The (100) face of Hf2TiGa2 (P4/mbm) (3.5 Å thick film) was studied in r2SCAN meta-GGA, where its surface energy per unit area equals 2.26 J/m^2.
Within r2SCAN meta-GGA, a neutral vacancy on the Al sublattice in γ-TiAl (P4/mmm) (calculated in a cell of 32 atoms) is found to have an average outward relaxation of the first-neighbor shell around the defect of 0.008 angstrom and a largest displacement of a host atom of 0.008 angstrom.
Within HSE06 hybrid DFT, the (010) face of Pb2SeTe (Pmn21) (12.6 Å thick film) (remark: doubtful: the cell's symmetry or starting geometry may have kept it from a lower structure) is found to have an EA of 3.64 eV.
The (10-10) surface of CaTaN2 (R-3m) (4.5 Å film) was studied in TASK, where its density of states within about 0.2 eV of the Fermi energy equals 0.304 states/eV per atom.